{"compound": "amorphous In-Zn oxide (In:Zn = 1:2)", "system": "Zn atom (with a share of the trapped electrons; neighbours O at 1.96, 1.99 and 2.08 Å; nearest metal Zn at 2.44 Å; 1.65 Å from the defect) at an O vacancy (charge 0; the missing O was bonded to 3 Zn; nearest metals Zn at 1.5 Å, Zn at 1.7 Å, Zn at 1.7 Å, Zn at 2.9 Å and Zn at 3.2 Å)", "method": "r2SCAN ΔSCF", "remark": "not checked against measurements; a learned potential made the glass", "core-level Zn 2p binding-energy shift (relative to its element's mean in the defect-free film) [eV]": 0.13}
{"compound": "elementary step SiBrI* + * → SiBr* + I* on Mo5Si3(110) with Si termination", "method": "RPBE//rev-vdW-DF2", "remark": "not checked against measurements", "reaction energy (each species adsorbed separately) [eV]": -0.56}